Computed values

When Br6 Ra2 Sr1 (space group P-62m, hexagonal) is calculated with PET-MAD-S 1.6 (machine-learned potential), the B0 is 31 GPa.